DFT results

| Compound | Space group | Case | observed | Theory | Remark | Result |
|---|---|---|---|---|---|---|
| BiO4N | P21/m, monoclinic | (001) facet | - | r2SCAN+rVV10 | about 1.0 eV more on a face of like energy | semi-local DFT electron affinity (EA) 3.94 eV; E_vac − E_VBM (semilocal DFT) 6.94 eV |
| Pd4AgHg3 | P4/mmm | (112) surface | - | RPBE | on (112), next to Pd | dissociative adsorption barrier of gas-phase H2 (RPBE) 0.28 eV; RPBE transition-state energy for H2 dissociation 0.28 eV |
| GaBe2PN4 | I-4, tetragonal | - | - | DFT (r2SCAN) | - | formation energy -1.01 eV atom⁻¹ |
| Zr3Ca4BaRb6O14 | C2/m, monoclinic | - | - | DFT (r2SCAN) | - | calculated band gap 3.66 eV |
| cubic perovskite SnSrO3 | - | (110) facet | - | DFT (r2SCAN) | - | γ_surf 1.40 J/m2 |
| GaCd7Mg23CuO32 | Cm, monoclinic | - | - | r2SCANh | - | magnetic moment 0.00 μB per atom |
| Ru2Mo2Ti2Sc | R-3m, rhombohedral | (10-14) facet | - | DFT (r2SCAN) | - | γ_surf 2.54 J/m2 |
| CuYO2 | P21/m, monoclinic | - | - | r2SCAN+U | - | volumetric mass density 4.93 g/cc; E_compound − E_competing phases 48 meV per atom |
| CsAlAs2SeS4 | P1 | (010) surface | - | DFT (r2SCAN) | may be polar | γ_surf 0.40 J/m2 |
| FeSrO4 | I41/amd, tetragonal | - | - | DFT (r2SCAN) | - | largest atomic magnetic moment 1.24 Bohr magnetons; J_s 0.00 T; E(lowest non-FM order) − E(FM) -16 meV per magnetic atom |
| rhombohedral Zn2GeO4 | - | - | band gap 4.68 eV | r2SCAN+rVV10 | - | calculated band gap 2.64 eV |
| BiAlAgY4Ca | Fmmm, orthorhombic | - | - | DFT (r2SCAN) | - | magnetic moment 0.00 μB per atom |
| Hf13Be12Te12 | Pmmn, orthorhombic | - | - | hybrid DFT (HSE06) | - | calculated band gap 0.00 eV |
| W2PdN3 | P-6m2, hexagonal | - | - | DFT (PBEsol) | - | G-modulus 131 GPa; Young modulus 346 GPa |
| Ta3CuS6 | Cmc21, orthorhombic | - | - | DFT (r2SCAN) | - | compression modulus 68 GPa |
| SnSc4CsO2Te2 | P4/mmm, tetragonal | (001) facet | - | DFT (r2SCAN) | - | γ_surf 0.26 J/m2 |
| TiAl2Mg2BaSi2O12 | C2, monoclinic | - | - | DFT (r2SCAN) | - | formation energy -3.25 eV atom⁻¹ |
| Pd6Ge2S | P-62m, hexagonal | - | - | r2SCAN+rVV10 | - | calculated band gap 0.00 eV |
| RaB2O4 | R-3, rhombohedral | - | - | hybrid DFT (HSE06) | - | calculated band gap 5.80 eV |
| Al8Mn5 | I4/m, tetragonal | - | - | DFT (r2SCAN) | - | G-modulus 81 GPa; Young modulus 195 GPa |
| Li2NbO3 | Immm | - | - | DFT (r2SCAN) | - | volume 9.1 Å3/atom |
| Al2Os2FeHf | P-3m1, trigonal | - | - | DFT (r2SCAN) | - | volumetric mass density 12.71 g/cc; cohesive energy 6.18 eV atom⁻¹; density of states at the Fermi energy 0.352 per eV per atom |
| LaTh3Al8 | P6/mmm | interstitial N | - | DFT (r2SCAN) | - | binding energy E_b of one inserted N atom 1.49 eV; ΔV on adding one N atom -1.9 Å3; M_tot(host cell + one N atom) − M_tot(host cell) 0.00 Bohr magnetons |
| LaBa3H9 | P3m1, trigonal | - | - | DFT (r2SCAN) | - | electronic contribution to the dielectric constant from r2SCAN 4.04 |